DFT-r2SCAN gives Rb2InBiI6 (space group R3) (at 3 GPa) a V/N of 40.3 Å^3/atom.
DFT-r2SCAN predicts that rhombohedral SiGe3 (space group R3m) (ε_biax = +3% in the (0001) plane) has a V/N of 23.2 Å^3/atom.